Simulation summary

compound	case	functional	remark	smallest bond length between Ni of the adsorbate and Si of the surface [angstrom]	shortest adsorbate-surface Ni-Ni bond length [angstrom]	smallest bond length between C of the adsorbate and Ni of the surface [angstrom]	smallest bond length between N of the adsorbate and Ni of the surface [angstrom]	longest C-C bond length in the adsorbate [angstrom]	Ni–C bond length in the adsorbate [angstrom]
NiCp(NO) adsorbed on Ni-terminated δ-Ni2Si(100) (axes b < a < c) precovered with 3.8 Cl per nm²	1.05 nm² cell	rev-vdW-DF2	the layer rearranges into a higher form than its reference, and a lower one may exist; an adsorbate's ring lies on the surface, and has nearly left its metal	2.31	2.50	2.15	1.83	1.48	2.01